Calculated properties

RPBE predicts that Si migration along the hcp Ru (20-21)[1-210] symmetric tilt GB (remark: the same calculation in r2SCAN missed its lab check) has an energy of the substitutional Si above the most stable state of Si there of 0.00 eV and an energy of the pair of substitutional Si and a vacancy on Ru sites above the most stable state of Si there of 1.55 eV.